Simulation summary

Compound & Case & Functional & Remark & Result \\
\hline
β-Si3N4(0001) with 6.0 NH2 and 6.0 NH per nm² & reaction N-Zr(NEtMe)3* + NH3 + NH3 → N-Zr(NH2)(NEtMe)2* + HNEtMe + NH3 (co-reactant's ligand exchange; following N-H* + Zr(NEtMe)4 → N-Zr(NEtMe)3* + HNEtMe; the grafted Zr is bonded to one NH and one NH2 of the surface), 1.50 nm² cell & RPBE//r²SCAN+rVV10 & r2SCAN+rVV10 missed its lab check on barriers; a higher saddle may lie on the way & forward barrier from the adsorbed state 1.42 eV; TS energy relative to isolated reactants 1.22 eV; reverse barrier height measured from the adsorbed product state 0.70 eV \\
(101) face of α-cristobalite (SiO$_2$) bearing 4.9 single silanols (≡Si–OH) per square nanometre & reaction O-SiH2(NHtBu)* + N2O → O-SiH(NHtBu)(OH)* + N2 (oxidant's insertion; following O-H* + SiH2(NHtBu)2 → O-SiH2(NHtBu)* + tBuNH2; the grafted Si is bonded to one O of the surface), 1.63 nm² surface cell & r²SCAN+rVV10 & not checked against measurements; a lower path may exist & forward barrier from the adsorbed state 2.09 eV; TS energy relative to isolated reactants 1.76 eV; reverse barrier height measured from the adsorbed product state 6.16 eV; overall energy barrier including desorption (largest rise from any state to a subsequent one) 2.09 eV \\
(100) surface of β-ZrF$_4$ with one ZrF$_4$ unit added & ligand transfer F* + SiCl4 → Cl* + SiFCl3, which hands Cl to the added Zr atom (originally bonded to 6 F; already with 1 Cl in place of as many F), surface unit cell of 1.54 nm² & rev-vdW-DF2//r²SCAN+rVV10 & r2SCAN+rVV10 missed its lab check on barriers & activation energy E$_a$, referenced to the adsorbed state 0.67 eV; transition state energy with respect to the separated reactants 0.29 eV; activation energy of the reverse reaction, measured from the adsorbed products 0.71 eV; overall barrier including desorption (largest rise from any state to a later one) 0.67 eV \\
Ge(100)-(2×1) with each dimer carrying OH on one atom and H on the other, OH always on the same side of the row & reaction O-H* + SiH(NMe2)3 → O-SiH(NMe2)2* + HNMe2 (first ligand exchange), surface cell area 1.28 nm² & rev-vdW-DF2//r²SCAN+rVV10 & r2SCAN+rVV10 missed its lab check on barriers & E$_a$ (relative to the adsorbed state) 0.59 eV; E$_{TS}$ relative to separated reactants -0.20 eV; reverse reaction barrier relative to the adsorbed product state 0.81 eV; overall energy barrier including desorption (largest rise from any state to a later one) 0.59 eV \\
otherwise H-covered Si(001) with a (2×1) reconstruction & reaction PCl3(g) → PCl2* + Cl* (dissociative adsorption) at neighbouring atoms of two dimers in one row (bare Si and bare Si), surface cell area 2.36 nm² & ωB97M-V//r²SCAN+rVV10 & r2SCAN+rVV10 missed its lab check on barriers & E$_a$ (relative to the adsorbed state) 0.09 eV; E$_{TS}$ relative to separated reactants -1.14 eV; E$_a$,rev 2.62 eV \\
β-Ga$_2$O$_3$(010) slab hydroxylated with 5.8 terminal and 5.8 bridging OH per nm² & reaction O-H* + SiCl4 → O-SiCl3* + HCl (first ligand exchange), 1.37 nm² surface cell & HSE06-D3(BJ)//r²SCAN+rVV10 & r2SCAN+rVV10 missed its lab check on barriers; a higher saddle may lie on the way; other bonds change too & forward barrier from the adsorbed state 0.91 eV; overall energy barrier including desorption (largest rise from any state to a subsequent one) 0.91 eV \\
InAs(110) at zero adsorbate coverage & etch step (*As)2(*AsBr)InBr → the surface without it + InBr(g) (InBr leaving; once the site has reacted with 1 Br2), surface unit cell of 1.57 nm² & RPBE//r²SCAN+rVV10 & not checked against measurements; the saddle covers only part of the step & reaction barrier 1.91 eV; overall barrier including desorption (largest rise from any state to a later one) 1.91 eV \\
adsorbate-free β-Mo$_2$N(001) & etch step Cl2(g) → 2 Cl (each on 2 Mo) (Cl2 breaking its Cl-Cl bond), surface unit cell of 1.44 nm² & r²SCAN+rVV10 & not checked against measurements; no saddle was found; r2SCAN+rVV10's magnetism here may be an artefact; the surface is metastable, as it has a lower form & energy barrier from the start of the reaction path 0.00 eV \\
amorphous phase of InGaZnO$_4$ & reaction Zn-O + CH3OH → Zn-OCH3 + H-O of one molecule with one Zn-O bond, at the bond site of the lowest-energy saddle point identified & r²SCAN on r²SCAN+rVV10 geometries & barely checked against measurements; a learned potential made the glass; probably about 0.2 eV too low, to judge by coupled cluster on molecules; the search is unsure in glasses with a metal; the molecule may have easier ways to react; a higher saddle may lie on the way; includes the molecule's move from another atom, where it may react more easily & activation energy relative to the molecule's lowest-energy state next to the bond 0.02 eV \\
clean AlN(11$\bar{2}$0) surface & reaction PH3(g) → PH2* + H* (dissociative adsorption; PH2 goes to the Al atom and H to the N atom) at two bonded surface atoms (bare Al and bare N), 1.07 nm² surface cell & r²SCAN+rVV10 & this method missed its lab check on barriers & forward barrier from the adsorbed state 1.18 eV; TS energy relative to isolated reactants 0.13 eV; E$_a$,rev 1.50 eV \\
hydroxylated monoclinic HfO2(-111), with 2.3 terminal OH and 2.3 bridging OH per nm² & reaction O-H* + SiH4 → O-SiH3* + H2 (first ligand exchange), 1.31 nm² cell & RPBE//r²SCAN+rVV10 & r2SCAN+rVV10 missed its lab check on barriers; the saddle may be that of another motion & forward barrier, largest rise from a minimum to a saddle point 0.50 eV; TS energy relative to isolated reactants 1.16 eV; E$_b$,rev (largest rise from a minimum to a transition state) 1.48 eV; overall energy barrier including desorption (largest rise from any state to a subsequent one) 1.16 eV \\
bare (111)-oriented bixbyite Y$_2$O$_3$ surface & etch step *Y + *OH + HBr(g) → *Y-Br + H2O(g) (HBr turning OH into H2O; once the site has reacted with 1 HBr), 1.94 nm² supercell & RPBE//r²SCAN+rVV10 & not checked against measurements & forward barrier from the adsorbed state 0.63 eV; TS energy relative to isolated reactants 0.62 eV; activation energy of the reverse reaction starting from the adsorbed products 0.98 eV; overall energy barrier (largest increase from any state to a subsequent one, including desorption) 0.63 eV \\
amorphous phase of Hf$_2$Si$_2$O$_5$N$_2$ & reaction Si-O + NH3 → Si-NH2 + H-O of one molecule with one Si-O bond, at a representative 1.59 Å Si–O bond, attacked Si coordinated by 4 O, leaving O by 1 Si and 1 Hf, Si–O–Hf angle 129° & PBE0-D3(BJ) on r²SCAN+rVV10 geometries & barely checked against measurements; a learned potential made the glass; other bonds change too; probably about 0.2 eV too low, to judge by coupled cluster on molecules; the search is unsure in glasses with a metal; the highest of 2 saddles; includes the molecule's move from another atom, where it may react more easily; a higher saddle may lie on the way & activation energy relative to the molecule's lowest-energy state next to the bond 1.63 eV \\